Relaxed structures from a DFT study of interstitial Ag at the perfect screw dislocation in Si (Fd-3m)

They can include metastable forms and reference structures, such as a clean host or a free molecule. Learned potentials proposed many of the starting structures, and made any amorphous part.

The defect in the dipole's cell (AgSi576, charge +1), relaxed in r2SCAN:
577
Lattice="20.3435 -18.8596 1.9249 19.8426 18.8596 -1.9245 0 0 15.3992" pbc="T T T"
Si 28.893 9.821 -0.967
Si 13.293 8.959 -0.658
Si 26.659 9.084 -0.747
Si 24.422 5.98 -0.58
Si 13.284 6.604 -0.613
Si 24.414 13.012 -0.579
Si 17.764 5.879 -0.465
Si 19.981 6.689 -0.468
Si 19.976 9.045 -0.494
Si 15.511 9.771 -0.534
Si 22.197 9.85 -0.546
Si 15.511 12.129 -0.488
Si 22.192 12.207 -0.484
Si 17.728 12.936 -0.429
Si 17.786 3.525 -0.343
Si 17.713 15.291 -0.297
Si 19.92 16.109 -0.286
Si 39.057 0.391 0.019
Si 19.85 18.46 -0.039
Si 5.596 0.443 0.079
Si 28.741 0.544 0.22
Si 13.498 -2.814 0.338
Si 26.516 -2.527 0.439
Si 5.486 2.787 0.358
Si 34.525 3.475 0.387
Si 32.304 2.656 0.505
Si 11.315 -3.701 0.63
Si 7.719 3.505 0.609
Si 11.306 -6.019 0.706
Si 7.715 5.879 0.711
Si 30.021 6.681 0.833
Si 30.025 9.038 0.91
Si 29.129 -8.987 1.001
Si 9.055 -6.681 1.035
Si 29.123 -6.589 1.008
Si 9.945 8.985 1.006
Si 27.77 6.022 1.147
Si 9.936 6.628 1.063
Si 27.756 3.705 1.207
Si 12.173 9.749 1.228
Si 25.548 9.855 1.229
Si 31.364 -5.898 1.266
Si 12.203 2.672 1.347
Si 25.546 12.219 1.297
Si 31.288 -3.533 1.399
Si 6.763 -2.663 1.373
Si 25.521 2.935 1.429
Si 14.412 5.84 1.354
Si 16.633 6.646 1.438
Si 23.32 6.722 1.381
Si 16.631 9.002 1.404
Si 23.318 9.076 1.364
Si 18.85 9.809 1.434
Si 14.397 12.912 1.431
Si 4.546 -3.485 1.5
Si 14.423 3.483 1.485
Si 21.101 5.917 1.464
Si 18.843 12.164 1.488
Si 21.059 12.972 1.467
Si 33.539 -2.794 1.605
Si 10.28 -0.551 1.593
Si 25.373 0.625 1.642
Si 18.907 2.744 1.613
Si 21.116 3.563 1.576
Si 21.031 15.325 1.611
Si 33.458 -0.447 1.842
Si 23.268 -0.34 1.816
Si 16.765 -0.429 1.929
Si 12.4 0.348 1.87
Si 2.196 0.419 1.908
Si 18.967 0.393 1.864
Si 35.69 0.364 1.929
Si 6.674 -0.339 2.026
Si 21.138 -3.54 2.117
Si 23.293 -2.7 2.074
Si 19.157 -16.117 2.182
Si 21.369 -15.301 2.202
Si 16.817 -2.781 2.155
Si 21.35 -12.945 2.329
Si 19.074 -6.703 2.318
Si 21.285 -5.887 2.323
Si 14.61 -3.588 2.271
Si 35.654 2.709 2.266
Si 4.36 3.572 2.284
Si 16.881 -12.218 2.367
Si 23.569 -12.143 2.408
Si 16.871 -9.861 2.414
Si 23.572 -9.783 2.438
Si 19.091 -9.057 2.37
Si 14.629 -5.942 2.405
Si 14.658 -13.022 2.456
Si 25.814 -6.621 2.534
Si 10.15 -2.774 2.499
Si 31.164 3.49 2.544
Si 12.417 -9.085 2.612
Si 25.797 -8.983 2.588
Si 12.416 -6.738 2.619
Si 28.822 0.558 2.736
Si 8.812 2.866 2.657
Si 31.158 5.854 2.683
Si 26.603 -2.529 2.864
Si 8.708 0.56 2.929
Si 28.896 9.833 2.891
Si 7.935 -5.864 3.028
Si 28.058 -5.936 3.014
Si 28.919 2.863 3.038
Si 7.944 -3.496 3.149
Si 11.066 5.835 3.063
Si 26.666 6.724 3.136
Si 26.665 9.081 3.133
Si 32.529 -6.759 3.171
Si 11.062 3.472 3.184
Si 13.289 6.624 3.244
Si 13.289 8.985 3.198
Si 24.437 5.959 3.309
Si 15.512 9.778 3.318
Si 22.191 9.845 3.306
Si 24.409 13.002 3.262
Si 26.677 -0.204 3.381
Si 24.443 3.607 3.406
Si 17.755 5.873 3.383
Si 19.974 6.684 3.383
Si 19.971 9.04 3.356
Si 15.511 12.135 3.364
Si 22.187 12.202 3.365
Si 17.726 12.944 3.425
Si 34.741 -3.59 3.482
Si 30.413 -2.808 3.497
Si 3.395 -2.716 3.482
Si 15.559 2.699 3.464
Si 22.235 2.79 3.521
Si 17.774 3.517 3.505
Si 36.946 -2.779 3.566
Si 17.704 15.3 3.561
Si 19.911 16.113 3.572
Si 3.239 -0.376 3.822
Si 20.081 -0.393 3.814
Si 36.876 -0.425 3.797
Si 15.595 0.357 3.808
Si 22.265 0.44 3.759
Si 39.083 0.39 3.841
Si 19.832 18.463 3.836
Si 28.311 -3.725 3.903
Si 24.612 -3.468 3.903
Si 13.372 -0.46 3.917
Si 5.403 0.436 3.898
Si 32.486 0.362 3.89
Si 22.493 -16.092 4.1
Si 18.03 -15.34 4.139
Si 17.93 -3.566 4.102
Si 20.133 -2.745 4.059
Si 17.968 -5.92 4.238
Si 13.483 -2.804 4.191
Si 30.363 -0.54 4.187
Si 5.471 2.793 4.21
Si 18.009 -12.983 4.271
Si 24.687 -12.936 4.335
Si 20.23 -12.173 4.262
Si 20.224 -9.814 4.297
Si 22.448 -9.006 4.34
Si 15.751 -6.724 4.318
Si 22.438 -6.642 4.277
Si 34.524 3.495 4.252
Si 13.544 -12.237 4.427
Si 15.758 -9.08 4.355
Si 24.662 -5.818 4.363
Si 11.253 -3.526 4.446
Si 32.301 2.689 4.39
Si 26.911 -12.166 4.516
Si 13.54 -9.884 4.491
Si 26.924 -9.814 4.535
Si 11.265 -5.899 4.544
Si 7.657 3.677 4.499
Si 7.675 5.994 4.583
Si 30.027 6.654 4.675
Si 30.022 9.018 4.754
Si 29.189 -9.19 4.852
Si 29.232 -6.878 4.857
Si 9.05 -6.664 4.895
Si 9.939 6.609 4.941
Si 9.967 8.95 4.91
Si 27.812 5.887 5.009
Si 31.452 -6.06 5.11
Si 27.845 3.508 5.089
Si 12.185 9.741 5.119
Si 25.532 9.877 5.078
Si 6.768 -2.695 5.194
Si 12.209 2.645 5.228
Si 14.41 5.828 5.205
Si 23.31 6.723 5.236
Si 23.312 9.079 5.217
Si 25.53 12.23 5.15
Si 31.627 -3.737 5.253
Si 4.548 -3.501 5.338
Si 25.618 2.786 5.297
Si 14.428 3.467 5.339
Si 21.094 5.917 5.314
Si 16.631 6.642 5.29
Si 16.63 9.001 5.255
Si 18.85 9.811 5.284
Si 18.846 12.168 5.338
Si 14.413 12.903 5.302
Si 21.064 12.978 5.317
Si 8.684 0.529 5.449
Si 21.109 3.562 5.427
Si 33.745 -2.807 5.467
Ag 26.791 -2.018 5.489
Si 25.674 0.415 5.53
Si 18.899 2.744 5.459
Si 21.039 15.334 5.461
Si 6.566 -0.372 5.731
Si 16.767 -0.432 5.732
Si 23.444 -0.362 5.676
Si 33.676 -0.444 5.717
Si 18.955 0.392 5.691
Si 2.195 0.418 5.807
Si 35.838 0.374 5.783
Si 23.609 -2.706 5.933
Si 12.291 0.32 5.864
Si 19.166 -16.119 6.025
Si 21.378 -15.311 6.046
Si 21.349 -3.529 5.968
Si 16.811 -2.782 6
Si 14.604 -3.593 6.118
Si 35.683 2.712 6.109
Si 4.357 3.574 6.14
Si 21.354 -12.955 6.176
Si 16.888 -12.206 6.22
Si 19.105 -9.044 6.222
Si 19.095 -6.687 6.171
Si 14.628 -5.947 6.246
Si 21.319 -5.88 6.177
Si 14.665 -13.008 6.318
Si 23.574 -12.155 6.255
Si 16.882 -9.849 6.265
Si 23.567 -9.799 6.281
Si 12.409 -9.087 6.435
Si 25.795 -9.023 6.422
Si 12.406 -6.731 6.42
Si 25.795 -6.657 6.354
Si 8.82 2.748 6.367
Si 31.136 3.483 6.431
Si 28.331 -3.807 6.481
Si 10.154 -2.885 6.491
Si 31.14 5.854 6.545
Si 28.076 -6.101 6.702
Si 30.38 -0.611 6.706
Si 28.891 9.814 6.733
Si 10.259 -0.581 6.772
Si 7.916 -5.86 6.887
Si 11.052 5.817 6.929
Si 26.658 6.722 6.934
Si 7.91 -3.496 7.028
Si 11.031 3.456 7.021
Si 26.658 9.072 6.952
Si 32.545 -6.767 7.083
Si 30.431 -2.923 7.062
Si 28.928 2.75 7.05
Si 24.447 5.912 7.127
Si 13.286 6.594 7.097
Si 13.3 8.947 7.058
Si 24.411 13.014 7.122
Si 24.463 3.545 7.229
Si 17.76 5.882 7.236
Si 19.977 6.691 7.234
Si 19.972 9.047 7.208
Si 15.514 9.766 7.176
Si 22.192 9.856 7.157
Si 15.519 12.123 7.227
Si 22.187 12.213 7.219
Si 3.412 -2.716 7.326
Si 15.573 2.708 7.322
Si 17.732 12.937 7.28
Si 34.787 -3.603 7.391
Si 22.24 2.766 7.352
Si 17.782 3.527 7.357
Si 17.725 15.291 7.432
Si 19.927 16.112 7.43
Si 36.972 -2.778 7.458
Si 20.073 -0.403 7.633
Si 32.41 0.319 7.593
Si 15.721 0.366 7.645
Si 22.278 0.412 7.569
Si 13.558 -0.452 7.733
Si 3.369 -0.372 7.682
Si 26.699 -0.403 7.65
Si 36.88 -0.427 7.699
Si 39.067 0.395 7.717
Si 19.851 18.464 7.665
Si 5.593 0.444 7.78
Si 17.966 -3.564 7.922
Si 20.194 -2.753 7.867
Si 22.488 -16.088 7.961
Si 18.048 -15.33 7.984
Si 24.689 -3.518 7.983
Si 13.487 -2.811 8.037
Si 28.799 0.529 7.98
Si 18.018 -12.977 8.119
Si 20.236 -12.174 8.108
Si 20.227 -9.819 8.146
Si 22.443 -6.662 8.128
Si 17.968 -5.918 8.084
Si 5.484 2.788 8.059
Si 34.532 3.474 8.091
Si 24.689 -12.93 8.195
Si 15.755 -9.079 8.204
Si 22.449 -9.018 8.189
Si 15.747 -6.722 8.166
Si 24.669 -5.869 8.23
Si 26.946 -2.774 8.162
Si 32.313 2.649 8.213
Si 13.53 -12.227 8.281
Si 13.527 -9.862 8.339
Si 11.307 -3.703 8.329
Si 7.715 3.507 8.312
Si 26.904 -12.136 8.413
Si 26.913 -9.786 8.411
Si 11.303 -6.022 8.406
Si 7.711 5.882 8.417
Si 30.017 6.67 8.533
Si 30.022 9.03 8.609
Si 29.168 -9.116 8.701
Si 29.195 -6.773 8.694
Si 9.053 -6.686 8.734
Si 27.765 6 8.847
Si 9.931 6.626 8.794
Si 9.939 8.984 8.754
Si 27.757 3.678 8.912
Si 12.172 9.742 8.941
Si 25.547 9.851 8.924
Si 31.398 -5.942 8.96
Si 25.545 12.216 8.993
Si 31.434 -3.569 9.103
Si 6.757 -2.661 9.074
Si 12.2 2.674 9.059
Si 14.412 5.839 9.064
Si 16.631 6.647 9.142
Si 23.324 6.706 9.062
Si 16.631 9.002 9.113
Si 23.32 9.066 9.052
Si 18.848 9.812 9.138
Si 14.391 12.908 9.143
Si 4.54 -3.482 9.202
Si 25.574 2.775 9.164
Si 14.421 3.483 9.188
Si 21.103 5.908 9.155
Si 18.842 12.167 9.197
Si 21.057 12.978 9.171
Si 33.64 -2.807 9.302
Si 10.275 -0.55 9.291
Si 18.909 2.738 9.304
Si 21.121 3.551 9.265
Si 21.033 15.33 9.324
Si 33.489 -0.46 9.541
Si 23.315 -0.389 9.549
Si 25.482 0.406 9.465
Si 16.767 -0.432 9.62
Si 12.395 0.35 9.573
Si 2.198 0.423 9.61
Si 18.971 0.386 9.552
Si 35.709 0.365 9.628
Si 6.671 -0.336 9.727
Si 21.289 -3.543 9.839
Si 16.825 -2.785 9.828
Si 23.509 -2.729 9.846
Si 19.162 -16.114 9.881
Si 21.372 -15.3 9.901
Si 21.35 -12.946 10.029
Si 19.089 -6.699 10.016
Si 21.309 -5.894 10.024
Si 14.612 -3.591 9.954
Si 35.661 2.708 9.968
Si 4.362 3.58 9.986
Si 16.885 -12.217 10.067
Si 23.568 -12.145 10.107
Si 16.877 -9.859 10.113
Si 23.567 -9.787 10.136
Si 19.099 -9.055 10.069
Si 14.629 -5.944 10.101
Si 14.661 -13.022 10.158
Si 25.795 -6.63 10.22
Si 10.142 -2.774 10.196
Si 12.414 -9.09 10.311
Si 25.788 -8.985 10.287
Si 12.415 -6.742 10.316
Si 28.08 -3.524 10.331
Si 31.156 3.482 10.25
Si 8.812 2.868 10.359
Si 31.153 5.848 10.385
Si 28.034 -5.888 10.491
Si 28.796 0.555 10.501
Si 8.706 0.562 10.628
Si 28.893 9.831 10.588
Si 7.933 -5.866 10.726
Si 7.94 -3.497 10.847
Si 28.905 2.866 10.759
Si 11.06 5.847 10.784
Si 26.661 6.721 10.828
Si 26.663 9.077 10.827
Si 32.525 -6.767 10.886
Si 11.059 3.478 10.898
Si 13.283 8.99 10.911
Si 30.27 -2.793 11.001
Si 24.436 5.943 10.982
Si 13.287 6.628 10.952
Si 15.507 9.78 11.026
Si 22.193 9.846 10.993
Si 24.411 13.002 10.959
Si 24.441 3.589 11.073
Si 17.758 5.87 11.079
Si 19.975 6.682 11.074
Si 19.974 9.037 11.052
Si 15.5 12.137 11.077
Si 22.19 12.202 11.059
Si 17.717 12.945 11.132
Si 34.725 -3.597 11.225
Si 3.397 -2.712 11.19
Si 15.559 2.695 11.16
Si 22.231 2.778 11.207
Si 17.773 3.514 11.195
Si 36.933 -2.782 11.294
Si 17.69 15.301 11.281
Si 19.902 16.114 11.283
Si 26.748 -0.348 11.351
Si 3.239 -0.372 11.525
Si 20.072 -0.399 11.502
Si 36.876 -0.428 11.505
Si 15.59 0.353 11.498
Si 22.256 0.427 11.452
Si 39.082 0.39 11.545
Si 19.83 18.464 11.541
Si 13.368 -0.465 11.612
Si 5.404 0.442 11.6
Si 32.498 0.355 11.577
Si 20.12 -2.753 11.71
Si 22.496 -16.088 11.801
Si 18.035 -15.34 11.839
Si 17.92 -3.573 11.768
Si 30.378 -0.555 11.847
Si 17.968 -5.925 11.932
Si 24.625 -3.489 11.86
Si 13.479 -2.808 11.875
Si 5.473 2.801 11.911
Si 18.009 -12.984 11.972
Si 24.688 -12.926 12.037
Si 20.229 -12.177 11.963
Si 20.221 -9.82 11.999
Si 22.444 -9.015 12.044
Si 15.751 -6.728 12.014
Si 22.435 -6.656 11.982
Si 34.521 3.49 11.951
Si 13.54 -12.241 12.127
Si 15.756 -9.084 12.052
Si 24.657 -5.847 12.088
Si 11.249 -3.527 12.137
Si 26.839 -2.658 12.077
Si 32.298 2.683 12.087
Si 26.911 -12.147 12.218
Si 13.538 -9.888 12.19
Si 26.912 -9.791 12.237
Si 11.263 -5.901 12.24
Si 7.659 3.688 12.199
Si 7.672 6.007 12.28
Si 30.02 6.658 12.373
Si 29.136 -9.036 12.53
Si 29.14 -6.67 12.511
Si 30.02 9.02 12.452
Si 9.049 -6.666 12.592
Si 9.917 6.684 12.632
Si 9.919 9.056 12.595
Si 27.802 5.898 12.708
Si 31.4 -6.026 12.789
Si 27.801 3.526 12.791
Si 12.16 9.778 12.813
Si 25.533 9.878 12.773
Si 25.533 12.23 12.847
Si 31.384 -3.709 12.903
Si 6.774 -2.693 12.894
Si 12.215 2.638 12.926
Si 14.414 5.826 12.905
Si 23.305 6.734 12.907
Si 23.311 9.085 12.901
Si 4.556 -3.501 13.038
Si 25.553 2.838 13.001
Si 14.433 3.464 13.038
Si 21.092 5.919 13.005
Si 16.635 6.639 12.988
Si 16.634 8.997 12.954
Si 18.854 9.807 12.981
Si 18.849 12.164 13.035
Si 14.376 12.92 12.999
Si 21.068 12.974 13.014
Si 33.577 -2.811 13.143
Si 8.687 0.532 13.147
Si 18.892 2.744 13.149
Si 21.1 3.566 13.11
Si 25.616 0.506 13.232
Si 21.047 15.331 13.157
Si 6.569 -0.371 13.43
Si 16.754 -0.434 13.422
Si 23.407 -0.352 13.377
Si 33.654 -0.45 13.42
Si 18.936 0.393 13.374
Si 2.195 0.42 13.51
Si 35.822 0.364 13.485
Si 23.382 -2.704 13.649
Si 12.296 0.315 13.563
Si 19.167 -16.12 13.727
Si 21.378 -15.31 13.748
Si 21.2 -3.536 13.668
Si 16.791 -2.785 13.67
Si 14.591 -3.598 13.801
Si 35.675 2.705 13.808
Si 4.359 3.58 13.841
Si 21.354 -12.954 13.878
Si 16.883 -12.211 13.919
Si 19.096 -9.052 13.922
Si 19.084 -6.697 13.872
Si 14.626 -5.95 13.941
Si 21.301 -5.886 13.877
Si 14.661 -13.013 14.018
Si 23.573 -12.15 13.958
Si 16.875 -9.855 13.965
Si 23.564 -9.793 13.988
Si 12.407 -9.088 14.132
Si 25.79 -9.01 14.135
Si 12.404 -6.732 14.117
Si 25.779 -6.646 14.068
Si 8.822 2.751 14.062
Si 31.122 3.487 14.123
Si 27.948 -3.47 14.246
Si 10.162 -2.884 14.19
Si 31.135 5.857 14.241
Si 27.986 -5.839 14.37
Si 30.35 -0.578 14.364
Si 10.262 -0.58 14.472
Si 7.918 -5.859 14.585
Si 11.05 5.831 14.598
Si 26.653 6.738 14.634
Si 7.916 -3.495 14.726
Si 30.207 -2.87 14.741
Si 28.905 2.772 14.735
Si 11.032 3.466 14.704
Si 32.498 -6.727 14.773
Si 24.409 3.644 14.903
Si 3.419 -2.717 15.024
Si 15.577 2.705 15.021
Si 22.213 2.796 15.047
Si 34.679 -3.586 15.072
Si 36.9 -2.779 15.15
Si 22.226 0.443 15.246
Si 20.032 -0.39 15.325
Si 26.568 -0.244 15.261
Si 32.38 0.328 15.285
Si 15.725 0.363 15.345
Si 13.563 -0.456 15.432
Si 3.372 -0.374 15.38
Si 36.865 -0.428 15.402
Si 17.885 -3.566 15.618
Si 24.424 -3.503 15.616
Si 20.073 -2.743 15.554
Si 22.49 -16.086 15.662
Si 18.042 -15.336 15.684
Si 18.013 -12.982 15.819
Si 20.231 -12.177 15.808
Si 20.22 -9.822 15.847
Si 22.431 -6.66 15.837
Si 17.953 -5.92 15.782
Si 24.692 -12.923 15.896
Si 15.749 -9.082 15.904
Si 22.44 -9.016 15.895
Si 15.737 -6.726 15.866
Si 24.65 -5.844 15.937
Si 13.525 -12.227 15.979
Si 13.522 -9.864 16.038
Si 26.909 -12.126 16.115
Si 26.915 -9.773 16.11
